First-principles data

SiHCl3 adsorbed on the clean NiAl(110) surface, not dissociated, surface concentration 1.08E14 cm-2
functional: r²SCAN+rVV10
remark: at best metastable, as a reacted form is lower in r2SCAN+rVV10
shortest non-bonded adsorbate Cl to surface Ni distance: 3.78 Å
largest change in silicon-chlorine bond length on adsorption: 0.002 Å
largest change in silicon-hydrogen bond length on adsorption: 0.000 Å

SiHCl3 adsorbed on bare Ni(111), coverage 1.20 per nm², intact
functional: r²SCAN+rVV10
remark: at best metastable, as a reacted form is lower in r2SCAN+rVV10
shortest non-bonded adsorbate Cl to surface Ni distance: 3.07 Å
largest change in silicon-chlorine bond length on adsorption: 0.004 Å
largest change in silicon-hydrogen bond length on adsorption: 0.000 Å